Relaxed structures from a DFT study of the ligand transfer F* + HBr → Br* + HF, which hands Br to a top Li atom (originally bonded to 5 F) on LiF(100)

They can include metastable forms and reference structures, such as a clean host or a free molecule. Learned potentials proposed many of the starting structures, and made any amorphous part.

A slab (BrF75HLi75), relaxed in r2SCAN+rVV10 with the first 60 atoms held:
152
Lattice="11.5842 0 0 -5.4514 10.2214 0 0 0 22.5" pbc="T T F"
F 0 0 6
F 2.726 0.682 6
F 5.452 1.363 6
F 8.177 2.044 6
F -0.681 2.726 6
F 2.045 3.407 6
F 4.77 4.088 6
F 7.496 4.77 6
F -1.363 5.451 6
F 1.363 6.133 6
F 4.089 6.814 6
F 6.814 7.496 6
F -2.044 8.177 6
F 0.682 8.859 6
F 3.407 9.54 6
Li 7.155 0.34 6.057
Li 9.881 1.022 6.057
Li 1.022 1.703 6.057
Li 3.748 2.385 6.057
Li 6.473 3.066 6.057
Li 9.199 3.748 6.058
Li 0.341 4.429 6.057
Li 3.066 5.111 6.057
Li 5.792 5.792 6.057
Li -3.066 6.473 6.057
Li -0.341 7.155 6.058
Li 2.385 7.836 6.057
Li 5.111 8.518 6.057
Li -3.748 9.199 6.057
Li -1.022 9.881 6.058
Li 0 0 7.998
F 7.155 0.341 8.009
Li 2.725 0.681 7.998
F 9.881 1.022 8.008
Li 5.451 1.363 7.999
F 1.023 1.704 8.008
Li 8.177 2.044 7.998
F 3.748 2.385 8.009
Li -0.682 2.725 7.998
F 6.474 3.067 8.008
Li 2.044 3.407 7.998
F 9.2 3.748 8.008
Li 4.77 4.088 7.998
F 0.341 4.429 8.008
Li 7.495 4.77 7.998
F 3.067 5.111 8.009
Li -1.363 5.451 7.999
F 5.793 5.792 8.008
Li 1.363 6.133 7.998
F -3.066 6.474 8.008
Li 4.088 6.814 7.998
F -0.34 7.155 8.008
Li 6.814 7.495 7.998
F 2.385 7.837 8.009
Li -2.045 8.177 7.998
F 5.111 8.518 8.008
Li 0.681 8.858 7.998
F -3.747 9.199 8.008
Li 3.407 9.54 7.998
F -1.022 9.881 8.008
F -0.001 0.001 9.994
Li 7.154 0.339 9.993
F 2.726 0.682 9.993
Li 9.883 1.021 9.993
F 5.454 1.364 9.994
Li 1.023 1.704 9.995
F 8.177 2.045 9.994
Li 3.747 2.385 9.995
F -0.683 2.725 9.995
Li 6.471 3.068 9.994
F 2.044 3.407 9.993
Li 9.201 3.75 9.994
F 4.771 4.088 9.994
Li 0.342 4.429 9.995
F 7.496 4.768 9.995
Li 3.065 5.111 9.994
F -1.364 5.45 9.994
Li 5.793 5.793 9.995
F 1.362 6.133 9.992
Li -3.067 6.474 9.995
F 4.089 6.814 9.993
Li -0.341 7.155 9.993
F 6.814 7.495 9.993
Li 2.386 7.835 9.994
F -2.044 8.177 9.992
Li 5.111 8.517 9.994
F 0.683 8.86 9.993
Li -3.747 9.199 9.993
F 3.407 9.542 9.994
Li -1.023 9.881 9.994
F 7.161 0.345 11.984
Li 2.727 0.682 11.991
F 9.876 1.025 11.985
Li 5.45 1.364 11.993
F 1.021 1.703 11.978
Li 8.175 2.045 11.966
F 3.748 2.386 11.978
Li -0.679 2.726 11.993
F 6.479 3.063 11.988
Li 2.045 3.407 11.991
F 9.197 3.741 11.986
Li 4.764 4.092 11.986
F 0.339 4.429 11.978
Li 7.495 4.771 11.994
F 3.064 5.112 11.975
Li -1.36 5.457 11.986
F 5.792 5.792 11.978
Li 1.363 6.132 11.99
F -3.065 6.474 11.976
Li 4.089 6.813 11.991
F -0.34 7.155 11.975
Li 6.815 7.495 11.99
F 2.385 7.837 11.977
Li -2.044 8.178 11.99
F 5.111 8.519 11.978
Li 0.678 8.853 11.985
F -3.747 9.199 11.976
Li 3.408 9.537 11.991
F -1.021 9.88 11.976
Li -5.446 10.218 11.986
Li 7.126 0.289 13.93
Li 9.925 0.995 13.931
Li 1.029 1.707 13.937
Li 3.744 2.382 13.943
Li 6.408 3.106 13.949
Li 9.227 3.795 13.935
Li 0.348 4.431 13.938
Li 3.065 5.111 13.936
Li 5.794 5.796 13.944
Li -3.069 6.486 13.935
Li -0.341 7.155 13.935
Li 2.388 7.827 13.937
Li 5.112 8.51 13.936
Li -3.746 9.199 13.935
Li -1.029 9.881 13.938
F 2.727 0.682 13.985
F 5.458 1.363 13.972
F 8.196 2.031 14.044
F -0.684 2.725 13.987
F 2.042 3.406 13.986
F 4.758 4.096 13.978
F 7.498 4.765 13.975
F -1.359 5.459 13.982
F 1.365 6.132 13.985
F 4.089 6.816 13.986
F 6.815 7.495 13.984
F -2.045 8.179 13.984
F 0.678 8.851 13.981
F 3.407 9.541 13.986
F -5.446 10.218 13.984
H 7.913 2.197 15.588
Br 7.465 2.465 16.962

A slab (BrF74Li75), relaxed in r2SCAN+rVV10 with the first 60 atoms held:
150
Lattice="11.5842 0 0 -5.4514 10.2214 0 0 0 22.5" pbc="T T F"
F 0 0 6
F 2.726 0.682 6
F 5.452 1.363 6
F 8.177 2.044 6
F -0.681 2.726 6
F 2.045 3.407 6
F 4.77 4.088 6
F 7.496 4.77 6
F -1.363 5.451 6
F 1.363 6.133 6
F 4.089 6.814 6
F 6.814 7.496 6
F -2.044 8.177 6
F 0.682 8.859 6
F 3.407 9.54 6
Li 7.155 0.34 6.057
Li 9.881 1.022 6.057
Li 1.022 1.703 6.057
Li 3.748 2.385 6.057
Li 6.473 3.066 6.057
Li 9.199 3.748 6.058
Li 0.341 4.429 6.057
Li 3.066 5.111 6.057
Li 5.792 5.792 6.057
Li -3.066 6.473 6.057
Li -0.341 7.155 6.058
Li 2.385 7.836 6.057
Li 5.111 8.518 6.057
Li -3.748 9.199 6.057
Li -1.022 9.881 6.058
Li 0 0 7.998
F 7.155 0.341 8.009
Li 2.725 0.681 7.998
F 9.881 1.022 8.008
Li 5.451 1.363 7.999
F 1.023 1.704 8.008
Li 8.177 2.044 7.998
F 3.748 2.385 8.009
Li -0.682 2.725 7.998
F 6.474 3.067 8.008
Li 2.044 3.407 7.998
F 9.2 3.748 8.008
Li 4.77 4.088 7.998
F 0.341 4.429 8.008
Li 7.495 4.77 7.998
F 3.067 5.111 8.009
Li -1.363 5.451 7.999
F 5.793 5.792 8.008
Li 1.363 6.133 7.998
F -3.066 6.474 8.008
Li 4.088 6.814 7.998
F -0.34 7.155 8.008
Li 6.814 7.495 7.998
F 2.385 7.837 8.009
Li -2.045 8.177 7.998
F 5.111 8.518 8.008
Li 0.681 8.858 7.998
F -3.747 9.199 8.008
Li 3.407 9.54 7.998
F -1.022 9.881 8.008
Li 7.153 0.342 9.991
F 2.722 0.673 9.998
Li 9.883 1.023 9.995
F 5.45 1.365 9.986
Li 1.021 1.703 9.996
F 8.177 2.045 9.987
Li 3.749 2.385 9.994
F -0.68 2.724 9.987
Li 6.475 3.066 9.996
F 2.048 3.406 9.986
Li 9.197 3.747 9.995
F 4.775 4.096 9.998
Li 0.343 4.428 9.991
F 7.493 4.781 10.001
Li 3.066 5.111 9.996
F -1.37 5.457 9.996
Li 5.786 5.782 9.994
F 1.365 6.132 9.987
Li -3.057 6.468 9.993
F 4.101 6.816 10.001
Li -0.341 7.157 9.996
F 6.814 7.495 9.986
Li 2.386 7.834 9.995
F -2.057 8.174 10.002
Li 5.101 8.524 9.993
F 0.679 8.858 9.987
Li -3.742 9.209 9.993
F 3.415 9.535 9.996
Li -1.021 9.88 9.996
F 6.136 10.21 10.002
Li 6.814 7.496 11.874
F 7.154 0.341 11.963
Li 2.73 0.688 11.993
F 9.876 1.021 11.965
Li 5.452 1.363 11.984
F 1.028 1.707 11.968
Li 8.176 2.043 11.98
F 3.748 2.385 11.97
Li -0.681 2.727 11.98
F 6.468 3.063 11.968
Li 2.044 3.407 11.983
F 9.203 3.749 11.965
Li 4.766 4.083 11.993
F 0.342 4.428 11.963
Li 7.494 4.771 12.017
F 3.067 5.104 11.968
Li -1.358 5.448 11.989
F 5.809 5.819 12.035
Li 1.363 6.132 11.979
F -3.096 6.492 12.034
Li 4.092 6.813 12.018
F -0.338 7.15 11.966
F 2.384 7.84 11.964
Li -2.046 8.178 12.017
F 5.141 8.5 12.034
Li 0.683 8.86 11.98
F -3.765 9.173 12.034
Li 3.403 9.542 11.989
F -1.022 9.888 11.969
Li -5.45 10.22 12.017
Li 7.159 0.338 13.927
Li 9.882 1.048 13.925
Li 1.006 1.735 13.929
Li 3.748 2.386 13.937
Li 6.491 3.035 13.929
Li 9.198 3.724 13.925
Li 0.338 4.431 13.927
Li 3.032 5.11 13.929
Li -0.32 7.168 13.925
Li 2.365 7.822 13.925
Li -0.987 9.881 13.929
F -0.012 0.058 13.953
F 2.746 0.718 13.991
F 5.465 1.356 13.977
F 8.183 2.031 13.972
F -0.687 2.739 13.97
F 2.031 3.415 13.977
F 4.749 4.053 13.991
F 7.508 4.711 13.952
F -1.337 5.434 13.982
Li 5.712 5.657 14.042
F 1.349 6.132 13.97
Li -2.936 6.397 14.038
F 4.031 6.796 13.953
F -1.986 8.194 13.952
Li 4.983 8.597 14.039
F 0.698 8.86 13.97
Li -3.669 9.336 14.04
F 3.381 9.555 13.984
Br 6.814 7.496 15.424

A slab (BrF75HLi75), relaxed in r2SCAN+rVV10 with the first 60 atoms held:
152
Lattice="11.5842 0 0 -5.4514 10.2214 0 0 0 22.5" pbc="T T F"
F 0 0 6
F 2.726 0.682 6
F 5.452 1.363 6
F 8.177 2.044 6
F -0.681 2.726 6
F 2.045 3.407 6
F 4.77 4.088 6
F 7.496 4.77 6
F -1.363 5.451 6
F 1.363 6.133 6
F 4.089 6.814 6
F 6.814 7.496 6
F -2.044 8.177 6
F 0.682 8.859 6
F 3.407 9.54 6
Li 7.155 0.34 6.057
Li 9.881 1.022 6.057
Li 1.022 1.703 6.057
Li 3.748 2.385 6.057
Li 6.473 3.066 6.057
Li 9.199 3.748 6.058
Li 0.341 4.429 6.057
Li 3.066 5.111 6.057
Li 5.792 5.792 6.057
Li -3.066 6.473 6.057
Li -0.341 7.155 6.058
Li 2.385 7.836 6.057
Li 5.111 8.518 6.057
Li -3.748 9.199 6.057
Li -1.022 9.881 6.058
Li 0 0 7.998
F 7.155 0.341 8.009
Li 2.725 0.681 7.998
F 9.881 1.022 8.008
Li 5.451 1.363 7.999
F 1.023 1.704 8.008
Li 8.177 2.044 7.998
F 3.748 2.385 8.009
Li -0.682 2.725 7.998
F 6.474 3.067 8.008
Li 2.044 3.407 7.998
F 9.2 3.748 8.008
Li 4.77 4.088 7.998
F 0.341 4.429 8.008
Li 7.495 4.77 7.998
F 3.067 5.111 8.009
Li -1.363 5.451 7.999
F 5.793 5.792 8.008
Li 1.363 6.133 7.998
F -3.066 6.474 8.008
Li 4.088 6.814 7.998
F -0.34 7.155 8.008
Li 6.814 7.495 7.998
F 2.385 7.837 8.009
Li -2.045 8.177 7.998
F 5.111 8.518 8.008
Li 0.681 8.858 7.998
F -3.747 9.199 8.008
Li 3.407 9.54 7.998
F -1.022 9.881 8.008
Li 7.154 0.342 9.993
F 2.725 0.68 9.994
Li 9.881 1.023 9.995
F 5.451 1.363 9.992
Li 1.021 1.704 9.994
F 8.177 2.045 9.993
Li 3.748 2.385 9.992
F -0.681 2.726 9.993
Li 6.474 3.066 9.994
F 2.045 3.407 9.992
Li 9.199 3.747 9.994
F 4.771 4.09 9.993
Li 0.342 4.429 9.993
F 7.496 4.772 9.994
Li 3.066 5.111 9.995
F -1.363 5.452 9.994
Li 5.791 5.79 9.992
F 1.363 6.133 9.993
Li -3.064 6.472 9.993
F 4.091 6.815 9.994
Li -0.34 7.155 9.994
F 6.814 7.496 9.994
Li 2.385 7.836 9.995
F -2.046 8.176 9.994
Li 5.108 8.52 9.993
F 0.681 8.858 9.993
Li -3.746 9.201 9.993
F 3.408 9.539 9.994
Li -1.021 9.88 9.995
F -5.451 10.219 9.995
Li -0.002 0.001 11.994
F 7.153 0.342 11.975
Li 2.728 0.687 11.986
F 9.88 1.022 11.977
Li 5.452 1.362 11.99
F 1.023 1.703 11.976
Li 8.178 2.044 11.99
F 3.748 2.385 11.975
Li -0.681 2.724 11.99
F 6.474 3.067 11.978
Li 2.044 3.408 11.99
F 9.2 3.749 11.978
Li 4.766 4.083 11.984
F 0.342 4.429 11.976
Li 7.497 4.767 11.992
F 3.068 5.11 11.976
Li -1.357 5.448 11.986
F 5.798 5.796 11.985
Li 1.364 6.134 11.99
F -3.071 6.476 11.985
Li 4.087 6.816 11.993
F -0.342 7.154 11.978
Li 6.812 7.497 11.966
F 2.385 7.838 11.977
Li -2.042 8.178 11.993
F 5.116 8.515 11.988
Li 0.682 8.859 11.99
F -3.75 9.192 11.986
Li 3.401 9.544 11.986
F -1.023 9.88 11.978
Li 7.153 0.341 13.935
Li 9.881 1.028 13.942
Li 1.019 1.712 13.936
Li 3.747 2.386 13.935
Li 6.477 3.057 13.937
Li 9.2 3.74 13.937
Li 0.343 4.429 13.935
Li 3.06 5.111 13.937
Li 5.762 5.74 13.931
Li -3.022 6.447 13.931
Li -0.334 7.158 13.937
Li 2.38 7.833 13.942
Li 5.043 8.559 13.95
Li -3.719 9.248 13.933
Li -1.014 9.882 13.937
F 2.73 0.688 13.981
F 5.453 1.362 13.985
F 8.178 2.046 13.985
F -0.681 2.725 13.985
F 2.043 3.409 13.984
F 4.767 4.081 13.981
F 7.495 4.771 13.986
F -1.357 5.448 13.985
F 1.364 6.134 13.985
F 4.095 6.815 13.973
F 6.834 7.483 14.043
F -2.047 8.177 13.986
F 0.68 8.858 13.985
F 3.395 9.548 13.978
F -5.449 10.216 13.974
H 6.55 7.65 15.582
Br 6.098 7.914 16.956

A slab (BrF74Li75), relaxed in r2SCAN+rVV10 with the first 60 atoms held:
150
Lattice="11.5842 0 0 -5.4514 10.2214 0 0 0 22.5" pbc="T T F"
F 0 0 6
F 2.726 0.682 6
F 5.452 1.363 6
F 8.177 2.044 6
F -0.681 2.726 6
F 2.045 3.407 6
F 4.77 4.088 6
F 7.496 4.77 6
F -1.363 5.451 6
F 1.363 6.133 6
F 4.089 6.814 6
F 6.814 7.496 6
F -2.044 8.177 6
F 0.682 8.859 6
F 3.407 9.54 6
Li 7.155 0.34 6.057
Li 9.881 1.022 6.057
Li 1.022 1.703 6.057
Li 3.748 2.385 6.057
Li 6.473 3.066 6.057
Li 9.199 3.748 6.058
Li 0.341 4.429 6.057
Li 3.066 5.111 6.057
Li 5.792 5.792 6.057
Li -3.066 6.473 6.057
Li -0.341 7.155 6.058
Li 2.385 7.836 6.057
Li 5.111 8.518 6.057
Li -3.748 9.199 6.057
Li -1.022 9.881 6.058
Li 0 0 7.998
F 7.155 0.341 8.009
Li 2.725 0.681 7.998
F 9.881 1.022 8.008
Li 5.451 1.363 7.999
F 1.023 1.704 8.008
Li 8.177 2.044 7.998
F 3.748 2.385 8.009
Li -0.682 2.725 7.998
F 6.474 3.067 8.008
Li 2.044 3.407 7.998
F 9.2 3.748 8.008
Li 4.77 4.088 7.998
F 0.341 4.429 8.008
Li 7.495 4.77 7.998
F 3.067 5.111 8.009
Li -1.363 5.451 7.999
F 5.793 5.792 8.008
Li 1.363 6.133 7.998
F -3.066 6.474 8.008
Li 4.088 6.814 7.998
F -0.34 7.155 8.008
Li 6.814 7.495 7.998
F 2.385 7.837 8.009
Li -2.045 8.177 7.998
F 5.111 8.518 8.008
Li 0.681 8.858 7.998
F -3.747 9.199 8.008
Li 3.407 9.54 7.998
F -1.022 9.881 8.008
F 11.582 0.002 9.986
Li 7.154 0.341 9.996
F 2.725 0.683 9.987
Li 9.881 1.022 9.994
F 5.453 1.362 9.986
Li 1.023 1.703 9.996
F 8.18 2.043 9.985
Li 3.746 2.384 9.996
F -0.677 2.733 9.998
Li 6.475 3.066 9.991
F 2.041 3.419 10.002
Li 9.199 3.749 9.996
F 4.762 4.093 9.996
Li 0.335 4.419 9.994
F 7.498 4.77 9.987
Li 3.076 5.105 9.994
F -1.351 5.454 10.001
Li 5.792 5.794 9.995
F 1.363 6.133 9.986
Li -3.066 6.471 9.995
F 4.077 6.812 10.002
Li -0.35 7.161 9.993
F 6.813 7.496 9.987
Li 2.391 7.846 9.994
F -2.036 8.172 9.995
Li 5.111 8.517 9.996
F 0.685 8.847 10.002
Li -3.749 9.2 9.991
F 3.402 9.533 9.999
Li -1.02 9.881 9.996
Li 1.363 6.133 11.873
Li 0 0 11.984
F 7.162 0.343 11.968
Li 2.725 0.681 11.98
F 9.881 1.022 11.971
Li 5.453 1.364 11.98
F 1.016 1.701 11.968
Li 8.178 2.044 11.983
F 3.753 2.386 11.965
Li -0.685 2.719 11.993
F 6.475 3.065 11.963
Li 2.043 3.409 12.018
F 9.2 3.741 11.967
Li 4.774 4.086 11.99
F 0.357 4.457 12.035
Li 7.496 4.768 11.979
F 3.036 5.129 12.035
Li -1.361 5.45 12.017
F 5.794 5.787 11.965
F -3.067 6.478 11.964
Li 4.087 6.815 12.018
F -0.311 7.137 12.034
Li 6.815 7.498 11.979
F 2.369 7.809 12.036
Li -2.048 8.18 11.989
F 5.111 8.525 11.968
Li 0.684 8.857 12.018
F -3.749 9.2 11.964
Li 3.411 9.546 11.993
F -1.026 9.879 11.966
Li 7.139 0.372 13.929
Li 9.881 1.022 13.937
Li 1.039 1.673 13.929
Li 3.746 2.361 13.926
Li 6.471 3.067 13.928
Li 9.163 3.747 13.928
Li 5.817 5.806 13.925
Li -3.087 6.46 13.925
Li 5.147 8.518 13.929
Li -3.745 9.198 13.927
Li -1.02 9.906 13.925
F 2.732 0.668 13.971
F 5.446 1.376 13.971
F 8.165 2.051 13.977
F -0.703 2.69 13.99
F 2.057 3.347 13.953
F 4.797 4.072 13.985
Li 0.258 4.295 14.041
F 7.482 4.769 13.969
Li 3.196 5.033 14.04
F -1.421 5.434 13.953
F 4.148 6.832 13.953
Li -0.469 7.234 14.037
F 6.83 7.496 13.97
Li 2.469 7.97 14.042
F -2.071 8.193 13.985
F 0.67 8.918 13.953
F 3.429 9.575 13.991
F -5.439 10.214 13.977
Br 1.362 6.133 15.421
